DFT results

r²SCAN predicts that a (213) slab of BaCe2FeS5 (I4/mcm, no. 140) (terminated by S (out of BaFeS), with BaFe (out of BaFeS) and Ce beneath and, on the other side, terminated by S (out of BaFeS), with S, BaFe (out of BaFeS) and CeS beneath) has a mean surface energy of 0.64 J/m² and a mean tensile surface stress averaged over directions of 0.6 N/m. r²SCAN+rVV10 with HSE06 band edges gives S on Cl's site in InSb2S4Cl (C2/m) (in the growth that favours it most) a formation energy with Fermi level in mid gap of 0.14 eV. r²SCAN with HSE06 band edges predicts that tin replacing indium (SnIn) in AgIn(SO4)2 (C2/m, no. 12) (in the growth that favours it most) has a formation energy with Fermi level at valence band top (charge +1) of -1.52 eV, a formation energy with Fermi level at valence band top (charge 0) of 1.32 eV and a formation energy with Fermi level at valence band top (charge -1) of 3.43 eV. HSE06 gives a defect pair of a boron antisite on the nitrogen site and the hydrogen interstitial (B_N–H_i) in h-BN (P6_3/mmc, no. 194) a transition level above valence band (+1/0) of 0.93 eV, a transition level below conduction band (+1/0) of 4.62 eV, a transition level above valence band (0/-1) of 2.79 eV and a transition level below conduction band (0/-1) of 2.76 eV.